DFT results

formula; system; method; remark; BE(Hf 4f7/2) relative to E_vac of the surface prior to adsorption (single-line experimental calibration) [eV]
amorphous HfO2 with 6.7 F per nm²; "surface Hf atom (bonded to 3 O and 3 F, and to F of the adsorbate; 2.7 Å below the adsorbate-free surface's top heavy atom) beside intact adsorbed HF, coverage 0.84 per nm²"; PBEsol ΔSCF on r2SCAN+rVV10 geometries; "its lab check passed, but had no case like this; one small patch, and a learned potential made the glass; the surface is metastable, as it has a lower form; its calibration, in a metal, may not carry over; at best metastable, as a reacted form is lower; a bond of the surface opens; less sure for a transition metal in a compound"; 22.31